According to RPBE on rescaled r2SCAN geometries, P bound to the Zr vacancy in cubic ZrN [Fm-3m, no. 225] (remark: not checked against measurements) has a log₁₀ cv for 50% P trapping at 100 °C (cv in vacancies per host atom) of -33.3, a log₁₀ cv for 50% P trapping at 400 °C (cv in vacancies per host atom) of -18.8 and a log₁₀ cv for 50% P trapping at 800 °C (cv in vacancies per host atom) of -12.0.
According to ωB97M(2) with measured sublimation enthalpies and rev-vdW-DF2's formation energy of the solid, the reaction Ru(acac)2(CO)2(g) + Al(C2H5)3(g) → RuAl(s) + 3/2 CHCCCH(g) + 3 C2H4(g) + 6 CO(g) + 7 H2(g) (acac: acetylacetonate) (remark: the same calculation in ωB97M-V missed its lab check) has a reaction enthalpy at 298 K of 13.54 eV.
According to HSE06 ΔSCF on r2SCAN+rVV10 geometries, an O atom (bonded to H, and to Si of the surface) of intact adsorbed OH on CH3-functionalized a-SiO2 with 4.1 Si-CH3 sites per nm² (coverage 0.69 per nm²) (remark: not checked against measurements; one small patch, and a learned potential made the glass; at best metastable, as a reacted form is lower; a bond of the surface opens) has an O 1s chemical shift referenced to the oxygen atom bonded to 2 H in the free H2O molecule of -2.53 eV.
According to ωB97M-V/C-PCM//B3LYP-D4, Ti-N cleavage by F⁻(aq) in TiF3-NHTi(OH)3 (oxidized Ti nitride surface, cluster model) (3 further explicit waters, etchant at 1 mol/L, a path on which the metal first binds the new group) (remark: this method missed its lab check; includes the metal's uptake of water; the metal may hold too few waters; forms with a further bridge, which can be much lower, were left out) has a Gibbs energy change ΔG for forming the prereaction complex from the separated reactants at 25 °C of -90.2 kJ mol⁻¹, a free energy of the Ti–F bond-forming transition state TS1 relative to the isolated reactants at 25 °C of -53.1 kJ mol⁻¹, an intermediate free energy referenced to the free reactants (bond not yet broken, entering group other than water bonded to the metal, 25 °C) of -119.9 kJ mol⁻¹ and a free energy of the product complex with respect to the isolated reactants at 25 °C of -173.7 kJ mol⁻¹.
According to r2SCAN+rVV10//rev-vdW-DF2, Ni(EtCp)2 adsorbed on Ni/Si-terminated NiSi(111) precovered with 7.8 Ni per nm² (1.54 nm² cell) (remark: the same calculation in rev-vdW-DF2 missed its lab check on clean surfaces; an adsorbate's ring lies on the surface, and has nearly left its metal; it binds differently on the clean surface) has a change in adsorbate binding energy from the clean surface (positive = weakened, negative = strengthened) of -0.57 eV.
At the HSE06 on r2SCAN geometries level, an O atom (bonded to 2 In and 2 Zn; 3.69 Å from the defect) at an O vacancy with one H 2.1 Å away (charge -1; as H on metal; the missing O was bonded to 2 Ga and 1 Zn; the metals nearest to the vacant site are Ga at 1.4 Å, Ga at 1.4 Å, Zn at 2.1 Å, In at 3.1 Å and Zn at 3.1 Å) in amorphous oxide with a metal composition of In:Ga:Zn = 1:1:2 (remark: such values missed their lab check; a learned potential made the glass; metals trap two of the electrons, and in HSE06 such forms are almost never as stable as charge +1) shows a ¹⁷O quadrupole coupling constant (C_Q) of -2.84 MHz.
At the PBEsol on HSE06 geometries level, the boron–yttrium complex (B_Al–Y_Al) in wurtzite AlN [P63mc, no. 186] (charge -1, spin 1/2, about Cs symmetry, nucleus: N with 1 B at 1.52 Å, 2 Al at 1.86 Å and 1 Y at 2.17 Å, 1.52 Å from the atom with the most spin) shows an isotropic part of the nitrogen-14 hyperfine tensor of 2.31 MHz, an axial part b of the ¹⁴N hyperfine interaction (A∥ = a_iso + 2b) of 2.21 MHz and an integrated spin magnetization in the atom's Voronoi volume of 0.049 electrons.
At the LAK on r2SCAN geometries level, an O atom (bonded to 3 Ga; 3.96 Å from the defect) at an O vacancy with one H 4.1 Å away (charge -1; as H on metal; the missing O was bonded to 2 Ga and 1 Zn; the metals nearest to the vacant site are Zn at 1.3 Å, Ga at 1.4 Å, Ga at 2.5 Å, Ga at 3.3 Å and Ga at 3.7 Å) in amorphous Ga-Zn oxide (Ga:Zn = 2:1) (remark: such values missed their lab check; a learned potential made the glass; metals trap two of the electrons; includes a lasting rearrangement of the glass) shows a ¹⁷O quadrupole coupling constant (C_Q) of 5.54 MHz.
According to r2SCAN+rVV10, wurtzite Al0.67Sc0.33N(0001) grown on Mo(110) and capped with W(110), under short-circuit conditions (8 cation planes thick, ordered alloy with zigzag chains of the rarer cation, bcc Mo and bcc W strained to fit the film, abrupt single-domain model, polarized away from the top interface, at the interface that the polarization points toward) (remark: not checked against measurements) has a film–electrode spacing, measured from the outermost cations to the first electrode plane of 2.58 Å, a buckling Δz of the first electrode plane of 0.38 Å, an area-normalized Bader charge of the adjacent half-electrode of -3.28 e/nm², an average Bader charge per N atom in the film's outermost N layer of -2.21 e and a Δz_max of the film's N beyond its outermost cations of -0.34 Å.
According to transition-state theory on r2SCAN+rVV10, an individual V adatom on the Ru(0001) slab with all fcc sites occupied by H atoms (remark: this method missed its lab check on barriers) has a hopping rate per path in the easiest direction at 25 °C of 32 s⁻¹, a hopping rate per path in the easiest direction at 100 °C of 6000 s⁻¹, a hopping rate per path in the easiest direction at 250 °C of 2.4e+06 s⁻¹ and a hopping rate per path in the easiest direction at 400 °C of 6.6e+07 s⁻¹.
According to r2SCAN, an O atom (bonded to 2 Ga and 1 Zn; 2.97 Å from the defect) at interstitial H (charge -1; as H on metal; nearest metals Zn at 1.8 Å, In at 1.9 Å, Ga at 2.6 Å, Ga at 3.0 Å and In at 3.0 Å) in amorphous In-Ga-Zn oxide (In:Ga:Zn = 3:2:1) (remark: such values missed their lab check; a learned potential made the glass; usually not the lowest form at this charge) has a ¹⁷O quadrupole coupling constant (C_Q) of 5.64 MHz and an EFG tensor asymmetry of 0.39.
According to r2SCAN with semicore states, an O atom (bonded to 1 In and 3 Zn at 1.96 to 2.23 Å) in indium zinc oxide (amorphous, 1 In per 3 Zn) (defect-free, quenched sample 7) (remark: such values missed their lab check; a learned potential made the glass) has a ¹⁷O quadrupole coupling constant (C_Q) of -2.20 MHz.
According to r2SCAN, a Ga dangling bond (backed by three N) with added NH2 near the interface of Al2O3 on Al0.25Ga0.75N(0001) (0.8 Å into the Al0.25Ga0.75N from interface 1, the Ga face, (0001), of Al0.25Ga0.75N against Al2O3) (remark: one site in one model; shallow levels aren't counted; a lower structure may be missing; the passivant also bonds to other atoms; its depth differs with its charge) has a lowest-energy charge state with the Fermi level at the Al0.25Ga0.75N valence band edge of 1 e and a thermodynamically stable charge state at EF = E_CBM in Al0.25Ga0.75N of 0.00 e.
According to harmonic transition-state theory on r2SCAN+rVV10//rev-vdW-DF2, I elimination from adsorbed SiI2N(CH3)2 to adsorbed SiIN(CH3)2 on Si-terminated ZrSi2(021) (lattice axes c < a < b) (remark: the same calculation in rev-vdW-DF2 missed its lab check on barriers; no saddle was found on the path) has a log10 of the reverse reaction rate per site in s⁻¹ at unit coverages and 300 °C of 2.3.
At the r2SCAN ΔSCF on r2SCAN+rVV10 geometries level, a surface Zn atom (bonded to 3 O, and to Cl of the adsorbate; 0.1 Å above the adsorbate-free surface's top heavy atom; one of 3 alike) beside reacted MoO2Cl2 (split into ClMoO2 (on O and Zn) and Cl (on Zn)) on pristine (10-10)-oriented slab of wurtzite-phase ZnO (coverage 0.75 per nm²) (remark: its lab check passed, but had no case like this; other products may be lower) shows a Zn 2p3/2 core-level shift with respect to the substrate line of 0.60 eV, an initial-state contribution to the substrate-referenced zinc 2p3/2 binding-energy shift of 0.46 eV and a final-state contribution to the Zn 2p3/2 core-level shift relative to the substrate peak of 0.14 eV.
According to HSE06 ΔSCF on r2SCAN geometries, an O atom (of a hydroxyl; neighbours Zn at 2.02 Å (which has 5 O), In at 2.33 Å (5 O), In at 2.33 Å (5 O); H at 0.991 Å; 0.99 Å from the defect) at interstitial H (charge -1; as a hydroxyl; nearest metals Zn at 2.5 Å, In at 2.7 Å, In at 2.8 Å, In at 3.0 Å and Zn at 3.1 Å) in amorphous oxide with a metal composition of In:Ga:Zn = 2:1:2 (remark: a learned potential made the glass; metals trap two of the electrons, and in HSE06 such forms are almost never as stable as charge +1; includes a lasting rearrangement of the glass; without the cell's charged background, about 0.2 eV higher per unit of positive charge) has a XPS chemical shift ΔEb of the O 1s level relative to its mean in the defect-free film of 0.58 eV.
At the RPBE//rev-vdW-DF2 level, TaI5 adsorbed on Al-terminated Al3Ta(110) precovered with 5.0 C2H5 per nm² (1.4 nm² cell) (remark: the same calculation in rev-vdW-DF2 missed its lab check on clean surfaces; an adsorbed state may be short-lived; it binds differently on the clean surface) shows a change in adsorbate binding energy from the clean surface (positive = weakened, negative = strengthened) of 1.56 eV.
According to r2SCAN+rVV10//rev-vdW-DF2, the reaction cyclo[CCH2CH2CCHCH2CHCH]* + O* → cyclo[CCCH2CH2CCHCH2CH]* + OH* on Ir(100) (remark: not checked against measurements) has a reaction energy E_rxn, non-interacting separate adsorbates of -0.47 eV.
According to HSE06, the chlorine–magnesium complex (Cl_O–Mg_Zr) in monoclinic ZrO2 [P21/c, no. 14] (charge 0, spin 1/2, on the O site with 3 Zr at a mean 2.09 Å, about C1 symmetry, nucleus: Zr with 6 O at 2.05 to 2.25 Å and 1 Cl at 2.67 Å, 5.1 Å from the atom with the most spin) (remark: this charge is never the stable one; the isotropic part lacks core polarization) has a b(⁹¹Zr) (axial hf coupling, A∥ = a + 2b) of -1.75 MHz.
At the HSE06 level, nickel in an interstitial position in α-Al2O3 [R-3c, no. 167] (charge +2, spin 1, about S6 symmetry, nucleus: Ni with 6 O at 1.97 Å and 2 Al at 2.24 Å, part of the defect and with the most spin) shows an integrated spin magnetization in the atom's Voronoi volume of 1.625 electrons, a net p-electron spin within the atom's projector augmented-wave sphere of -0.003 electrons and a d-projected spin magnetization within the atom's PAW sphere of 1.619 electrons.
According to ωB97M-V/SMD//B3LYP-D4 with no outer waters, [TaO(C6H5O3)(OH)3]- in aqueous media (distorted octahedral, singlet, ligand bound by 1 carbonyl O and 1 phenolic O; ligand, in any protonation state: maltolate) has an intrinsic atomic orbital partial charge on tantalum of 1.87 e, an intrinsic atomic orbital charge on the maltolate ligand of -0.47 e, a mean IAO partial charge on the OH ligands of -0.51 e, an IAO charge on the oxo ligand of -0.87 e and an intrinsic atomic orbital (IAO) charge of the most positive hydrogen of 0.391 e.
At the r2SCAN molecular dynamics level, the recoil ejection of Si from the surface of β-Si3N4(0001) (clean, reconstructed surface) (kick 50° from the outward normal at a random open azimuth to the Si atom, which has 3 Si-N bonds to the surface and lies 0.66 Å below the highest atom, 1.50 nm² cell at 0 K, one trajectory after a recoil of 22.33 eV) shows a potential energy change at 60.52 fs of 12.39 eV, a potential energy change at 71.24 fs of 13.45 eV and a potential energy change at 99.06 fs of 15.44 eV.
At the r2SCAN level, CdTe:Al (F-43m, N_Al = 4.5×10²⁰ cm⁻³, 3.12% of Cd sites) (periodic array of neutral dopants, at the undoped r2SCAN+rVV10 lattice, site symmetry -43m) (remark: not checked against measurements) shows an average Al nearest-neighbor distance of 2.663 Å, a displacement of the Al atom from its ideal lattice site of 0.00 Å and a ⟨dNN⟩ of the replaced atom in the pure host of 2.822 Å.
At the r2SCAN level, RhAl [Pm-3m] (in tension along [100], other stresses relaxed) (remark: past the first instability in r2SCAN) shows a d(Rh–Rh) (most elongated Rh–Rh bond, tensile strain ε = 57.5%) of 4.688 Å, a d(Rh–Rh) (most elongated Rh–Rh bond, tensile strain ε = 60%) of 4.762 Å and a d(Rh–Rh) (most elongated Rh–Rh bond, tensile strain ε = 62.5%) of 4.837 Å.
At the RPBE//rev-vdW-DF2 level, the reaction Co(EtCp)2(g) + 2 SiCl4(g) + 9 H2(g) → CoSi2(s) + 7 C2H4(g) + 8 HCl(g) (remark: this method missed its lab check, putting depositions too far uphill) shows an electronic reaction energy ΔEr of 4.66 eV, a free energy change of the reaction at 200 °C, 1 bar of each gas of 1.95 eV, a free energy change of the reaction at 300 °C, 1 bar of each gas of 1.28 eV and a free energy change of the reaction at 400 °C, 1 bar of each gas of 0.64 eV.
According to HSE06, a substitutional osmium impurity at the magnesium site in B1 MgO (charge -1, spin 1/2, about D4h symmetry, nucleus: O with 5 Mg at 1.90 to 2.07 Å and 1 Os at 2.43 Å, 2.43 Å from the atom with the most spin, mean of 2 alike) has a net p-electron spin within the atom's projector augmented-wave sphere of 0.080 electrons.
At the transition-state theory on r2SCAN+rVV10 level, the reaction H2O(g) + CH3* → OH* + CH4(g) (exchange with a surface group; the molecule's H atom bonds to the surface group's C atom, and the rest of the molecule stays on the surface) at a surface In atom on H-precovered InN(0001), reaction site excepted (H on three top atoms in four, a neighbouring In bears H, 1.30 nm² cell) (remark: not checked against measurements) shows a decadic logarithm of the rate per available site in 1/s, from the gas phase over the barrier, at 1 Torr and 550 °C of 4.6, a decadic logarithm of the rate per available site in 1/s, from the gas phase over the barrier, at 1 Torr and 700 °C of 4.3, a log10 k_ads→TS (k in s⁻¹) at 400 °C of 7.9, a log10 k_ads→TS (k in s⁻¹) at 550 °C of 8.7 and a log10 k_ads→TS (k in s⁻¹) at 700 °C of 9.3.
At the PBEsol on HSE06 geometries level, a substitutional gold impurity complexed with vanadium in an interstitial position in diamond cubic Si [Fd-3m, no. 227] (charge +1, spin 1/2, about C2v symmetry, nucleus: Si with 4 Si at 2.34 to 2.36 Å, 4.81 Å from the atom with the most spin, mean of 2 alike) (remark: the ground state is unsure; may be spin-contaminated; the isotropic part lacks core polarization) shows a ²⁹Si a_iso of -18.6 MHz and a ²⁹Si anisotropic HFCC A_aniso (A∥ = A_iso + 2A_aniso) of -1.51 MHz.
According to B2GP-PLYP-D3(BJ)//ωB97X-D3(BJ), the gas-phase dissociative ionization e⁻ + SbH(NEtMe)2 → SbH(NEtMe)⁺ + NEtMe + 2 e⁻ (remark: not checked against measurements) has a thermochemical threshold Eth(0 K) of 8.68 eV.
At the RPBE on r2SCAN+rVV10 geometries level, a shorted capacitor of wurtzite Al0.67Sc0.33N (0001) between Ti-ended TiN(111) electrodes (8 cation planes thick, ordered alloy with zigzag chains of the rarer cation, rock-salt TiN strained to fit the film, abrupt single-domain model, polarized from bottom to top, with one N vacancy in the outermost layer at the top interface, one per 55 Å², neutral cell) (remark: not checked against measurements; the electrode is strained by up to 5.6%) shows an E_f(vacancy) (vs. N2 at 0 K, uncorrected) of 2.40 eV.
According to r2SCAN, a substitutional selenium impurity at the oxygen site in bixbyite In2O3 [Ia-3, no. 206] (net spin 1 μB at charge +3 and 0 μB at charge +2, in a metastable form at charge +2) (remark: it has rearranged away from the named sites; one charge is never the lowest (negative U); such barriers missed their lab check, and real ones can be far lower) has a classical electron trapping barrier from configuration-coordinate potential energy curves, defect charge +3 before capture of 0.00 eV and an electron capture barrier from Marcus theory (initial charge state +3) of 0.00 eV.
According to DD-PBE0 on HSE06 geometries, a substitutional vanadium impurity at the silicon site complexed with a carbon vacancy in 4H-SiC (4H polytype, charge +2, spin 1/2, on the hexagonal site of C and the quasi-cubic site of Si, about Cs symmetry, nucleus: Si with 3 C at 1.84 to 1.86 Å, 2.94 Å from the atom with the most spin) has an integrated spin magnetization in the atom's Voronoi volume of -0.001 electrons.